DFT results

Al$_{7}$BN$_{8}$ (Cm), Li$_{\mathrm{Al}}$, ordered compound, not a random alloy, Wyckoff site 4b, 4 × N at d$_{avg}$ = 1.90 Å; r²SCAN (remark: this charge state isn't settled); Bader charge of the Li atom in charge state +4 0.86 e; Bader charge of the Li atom in charge state +1 0.87 e; Bader charge of the Li atom in charge state -2 0.87 e
FeSi-type ruthenium monosilicide, Li$_{\mathrm{i}}$; r²SCAN; Bader charge of the Li atom in charge state +1 0.77 e; Bader charge of the Li atom in charge state 0 0.77 e